We ran r2SCAN on r2SCAN+rVV10 geometries on 2H-MoTe2 (P63/mmc) with Se on 2.08% of the Te sites (5.4×10²⁰ cm⁻³) (bulk layered crystal, periodic array of neutral dopants, at the undoped r2SCAN+rVV10 lattice, no spin-orbit coupling) (remark: not checked against measurements) and found that its shift of the valence band edge on doping (aligned at the host's cores) is 0.007 eV, its spectral weight kept by the valence band edge is 100 %, its share of the valence band edge on Se is 0.6 %, its shift of the conduction band edge on doping (aligned at the host's cores) is 0.007 eV, its spectral weight kept by the conduction band edge is 99 % and its share of the conduction band edge on Se is 0.4 %.